* (101)-oriented α-cristobalite SiO2 with a single-silanol surface concentration of 4.9 × 10¹⁴ cm⁻², C atom (bonded to 3 H and C; one of 2 alike) of intact adsorbed Mg(EtCp)2, adsorbed at a surface density of 0.61 × 10¹⁴ per cm²: r2SCAN ΔSCF on r2SCAN+rVV10 geometries (remark: not checked against measurements) core-level C 1s binding-energy shift (relative to C bonded to 3 H and C in gaseous Mg(EtCp)2) -0.90 eV, initial-state part of the C 1s shift (relative to C bonded to 3 H and C in gaseous Mg(EtCp)2) -0.33 eV, final-state (screening) part of the C 1s shift (relative to C bonded to 3 H and C in gaseous Mg(EtCp)2) -0.57 eV